Simulation summary

- beta-Ga2O3 (space group C2/m), Mg on Ga's site next to Zn on Ga's site, charge -1, spin 1/2, on the Ga site with 4 O at a mean 1.84 Å and the Ga site with 6 O at a mean 2.00 Å, about C1 symmetry, nucleus: Ga with 4 O at 1.83 to 1.87 Å, 3.36 Å from the atom with the most spin: HSE06 (remark: the isotropic part lacks core polarization) isotropic ⁶⁹Ga hyperfine coupling a -14.4 MHz, axial ⁶⁹Ga hyperfine coupling b (A∥ = a + 2b) 0.45 MHz
- In-Ga-Zn oxide (amorphous, 2:1:2 metal atomic ratio), Zn atom (bonded to 4 O; 3.55 Å from the defect) at an O vacancy holding two H (charge +2; as one H on metal and a hydroxyl; the missing O was bonded to 3 In and 1 Zn; nearest metals Zn at 1.9 Å, In at 2.1 Å, In at 2.2 Å, Ga at 3.7 Å and In at 3.8 Å): r²SCAN (remark: such values missed their lab check; a learned potential made the glass; the sign means little, as η is near 1) quadrupole coupling C_Q of ⁶⁷Zn -18.8 MHz, field-gradient asymmetry η 0.99
- amorphous In-Ga-Zn oxide (In:Ga:Zn = 1:3:2), O atom (bonded to 1 In and 2 Ga; 3.26 Å from the defect) at an O vacancy holding one H (charge +1; as H on metal; the missing O was bonded to 3 Ga; nearest metals Ga at 1.8 Å, Ga at 1.8 Å, Ga at 3.3 Å, Ga at 3.4 Å and Ga at 3.4 Å): r²SCAN (remark: not checked against measurements; a learned potential made the glass; without the cell's charged background, about 0.2 eV higher per unit of positive charge; with the core hole its sign may differ) initial-state O 1s binding-energy shift (relative to its element's mean in the defect-free film) -0.07 eV, initial-state O 1s binding-energy shift (relative to the same atom without the defect) -0.11 eV
- Ag at the Σ11 (113)[1-10] symmetric tilt grain boundary in bcc Mo, most stable site, one solute atom per 0.99 nm²: r²SCAN shortest Ag-Mo distance from the solute 2.81 Å, Bader charge of the Ag solute -0.35 e, Voronoi volume of the Ag solute 20.4 Å³